Crystal & Symmetry & Functional & Result \\
\hline
Mo3FeS4 & No. 2 & r2SCAN + spin-orbit coupling & magnetocrystalline anisotropy coefficient 0.025 MJ/m³; MAE 0.021 meV per magnetic atom \\
AuFr2SbCl6 & No. 225 & r2SCAN+rVV10 shifted to the HSE06 gap & static index of refraction (electronic only) 2.40; ion-clamped dielectric constant 5.74; real part of the complex refractive index at 589 nm 3.18; direct optical absorption onset E_onset at 1 μm⁻¹ 2.29 eV; calculated blueshift of the absorption onset from the bandgap 1.35 eV; direct optical absorption onset E_onset at 10 μm⁻¹ 2.29 eV \\
CoS2O8 & No. 1 & r2SCAN+U & magnetization 0.19 T \\
Au2GeS3 & Cmc21 & r2SCAN+rVV10 & average volume per atom 23.0 Å³ per atom \\